Calculated properties

According to DFT (r2SCAN), tetragonal MoTaO₄ (I4₁md, tetragonal) has a formation energy of -2.54 eV/atom.